| compound | system | method | remark | result |
|---|---|---|---|---|
| O_3≡Si• defect near the SiO2/Si(001) interface (model 2) | 2.6 Å into the a-SiO2 from interface 1 | HSE | one site in one model; its depth differs with its charge; this method missed its lab check | thermodynamic transition level ε(+1/0) relative to the Si valence band maximum 0.01 eV |
| Si vacancy near the Si3N4/Si(001) interface | depth in Si = 3.8 Å, relative to interface 1 | r²SCAN | one site in one model; one charge is only metastable; the defect moves or rebonds away from this site; includes a wider rearrangement of the stack; the same calculation in HSE06 missed its lab check | thermodynamic transition level ε(+2/0) relative to the Si valence band maximum -0.05 eV; thermodynamic transition level ε(+1/0) relative to the Si valence band maximum -0.07 eV |